Calculated properties

Hf3Ta4NbC8 (space group Cm), P substituting for C (site 2 of 8), 1 in 24; r2SCAN+D3(BJ)-ATM; substitution energy: 1.3 eV
SrAg₂GaS₄, film, in (100) orientation,, approximately 10 Å thick, indexed in the ordered unit cell, with Se on the outermost S sites; r²SCAN; density of states within about 0.2 eV of the Fermi level: 0.446 states/eV per atom
ordered TaW₀.₅Mo₀.₅N₂ (space group P2/m), Hf_Ta defect (site 2 of 2), 1/8 substitution; r2SCAN+SOC; density of states within about 0.4 eV of the Fermi level: 0.367 states/eV per atom
Ca₂MnI₆, 2D sheet; HSE06; theoretical widest gap near the Fermi level: 4.326 eV; theoretical gap between filled and empty levels: 4.326 eV; largest spin moment on one atom: 4.726 μB
CuIn (space group P63/mmc), Sn substituting for In, 1 in 12; r²SCAN (remark: doubtful); density of states within about 0.4 eV of the Fermi level: 0.377 states/eV per atom
LaAuAs (space group P6₃/mmc), Sn_As defect, 1/8 substitution; mBEEF (remark: doubtful: it includes the strain energy of another functional's geometry); substitution energy: 0.6 eV
MgSbSe₂I(010) surface (space group C2/m), 8.1 Å thick; LDA; ionization energy: 5.8 eV
Sr2Ir4ZnSn3 (space group P-4m2); PBEsol; density of states within about 0.4 eV of the Fermi level: 0.424 states/eV per atom
UNiSb₂ (space group P4/nmm); r²SCAN; density of states within about 0.2 eV of the Fermi level: 0.741 states/eV per atom; spin polarisation near the Fermi level: 43.61 %; largest spin moment on one atom: 2.218 μB
SnGe₂Si₉ (space group Cm), Bi_Sn defect, 1/4 substitution; HSE06 (remark: doubtful: the k-mesh, or the interpolation on it, may be too coarse); theoretical widest gap near the Fermi level: 0.812 eV
LaYP₂(101̄0) surface (space group R3̄m), 10.6 Å thick; PBEsol; work function: 3.3 eV
K₂NiO₂ (space group I4/mmm); r²SCAN; net magnetic moment: 0.4 μB/atom
Fe₂PdNi(100) surface (space group I4/mmm), 5.4 Å thick; rMS-RPBEl; net magnetic moment: 1.8 μB/atom
Mg3CdSeTe3 (space group Amm2); r²SCAN; mean electron effective mass: 0.18 m_e
Ca₂Cu₃ZnGe₄ (space group P4̄m2), neutral V_Ge defect (site 3 of 3), cell size N_atoms = 30; r²SCAN; density of states within about 0.4 eV of the Fermi level: 0.371 states/eV per atom
Au₅Ag₆Ga (space group C2/m), neutral V_Au defect (next to 6 Ag and 6 Au), 36-atom cell, μ_i = μ_i(pure element); r²SCAN; formation energy: 0.8 eV
MnSbSe₂Br(001) surface (space group Pnma), 12.7 Å thick; PBEsol (remark: not the ground state); largest spin moment on one atom: 4.316 μB
Na₂AgPO₄(100) surface (space group I4̄2m), 7.2 Å thick; HSE06; theoretical band gap: 1.5 eV
WMo5N6 (space group R32), neutral Mo vacancy (site 1 of 3), 48-atom cell, from the pure elements; MACE-MPA-0 (machine-learned potential); formation energy: 0.4 eV
SrPdPt₂O₆ (space group Cmmm), neutral Cuᵢ defect, cell size N_atoms = 30; HSE06; theoretical widest gap near the Fermi level: 0.704 eV; theoretical gap between filled and empty levels: 0.000 eV
HfMoN (space group P4/nmm), Zr_Hf defect, Zr doping level: 12.5%; MS0; density of states within about 0.4 eV of the Fermi level: 0.384 states/eV per atom
BaMgGa₄ (space group P6/mmm); MACE-MPA-0 (machine-learned potential); volume: 23 Å³/atom
NbNi3, (0001) film, about 13 Å thick, with Ti for the outermost Nb; r²SCAN; theoretical band gap: 0.0 eV
ZrTiCu(100) surface (space group P4/nmm), 6.1 Å thick; LDA; density of states within about 0.2 eV of the Fermi level: 1.449 states/eV per atom
MgLa₂Co₂ (space group P4/mbm), Rh_Co defect, 1/12 substitution; HSE06; density of states within about 0.4 eV of the Fermi level: 0.648 states/eV per atom; spin polarisation near the Fermi level: -8.72 %; net spin moment of the cell: 11.37 μB; largest spin moment on one atom: 2.058 μB
rhombohedral KO₃I(112̄0) surface, 6.2 Å thick; PBEsol+D3(BJ); electron affinity: 2.8 eV
RhCu2Al3 (space group P4/mmm), Si substituting for Al (next to 6 Al, 4 Cu and 4 Rh), 1 in 12; r2SCAN+SOC; density of states within about 0.4 eV of the Fermi level: 0.319 states/eV per atom
CoCl3 (space group C2/m), sheet, 3 layers; r2SCAN+rVV10; electron affinity: 5.5 eV
Hf₅Te₄ (space group I4/m); r2SCAN+rVV10; volume: 24 Å³/atom
Pd₃Ni (space group P4/mmm), neutral Nᵢ defect, 32-atom simulation cell, Pd-rich chemical potentials; PBEsol; formation energy: 0.7 eV
WMo2S4Te2 (space group Cm), sheet, 1 layer; r2SCAN+D3(BJ); theoretical band gap: 1.6 eV
ordered Mg₀.₄Cd₀.₂Zn₀.₄Te (space group I4̄m2); HSE03; theoretical band gap: 2.1 eV